## WAcO4F [C2/m]
r²SCAN results
electron mass (along b): 1.4 m_e
electron mass (at 14° from a): 1.4 m_e
electron mass (at 14° from the normal to the ab plane): 1.9 m_e

## magnesium cadmium sulfide MgCd2S3 [Imm2]
r²SCAN results
electron mass (along a): 0.22 m_e
electron mass (along b): 0.23 m_e
electron mass (along c): 0.23 m_e

## cesium potassium aluminum antimonide Cs6K3AlSb4 [P6_3/mmc]
r²SCAN+rVV10 results
electron mass (in the ab plane): 0.31 m_e
electron mass (along c): 1.4 m_e

## SbPF6 [Pm]
r²SCAN+rVV10 results
electron mass (at 4° from the normal to the bc plane): 1.4 m_e
electron mass (along b): 4.0 m_e
electron mass (at 4° from c): 4.9 m_e

## magnesium niobium oxide Mg3Nb6O11 [P-3m1]
r²SCAN results
electron mass (in the ab plane): 1.4 m_e
electron mass (along c): 1.4 m_e

## cesium manganese iodide Cs3MnI5 [I4/mcm]
r²SCAN+U+rVV10 results
electron mass (in the ab plane): 13 m_e
electron mass (along c): 2.3 m_e

## CsVI3 [P63/mmc]
r²SCAN+U+rVV10 results
electron mass (in the ab plane): 3.6 m_e
electron mass (along c): 3.3 m_e

## cerium actinium copper nitride Ce2AcCuN4 [Cmcm]
r²SCAN results
electron mass (along a): 6.4 m_e
electron mass (along b): 12 m_e
electron mass (along c): 14 m_e

## Mg3Ge2O9H4 [P31m]
r²SCAN+rVV10 results
electron mass (in the ab plane): 0.43 m_e
electron mass (along c): 0.76 m_e

## Na2VO8P2 [P2_1/c]
r²SCAN+U results
electron mass (along c): 7.8 m_e

## C14H8Ag2N8 [P-1]
r²SCAN+rVV10 results
electron mass (at 20° from c): 0.87 m_e
electron mass (at 15° from a): 2.4 m_e
electron mass (at 19° from the normal to the ac plane): 3.1 m_e

## Cs3SbF6 [R3]
r²SCAN results
electron mass (in the ab plane): 2.4 m_e
electron mass (along c): 1.3 m_e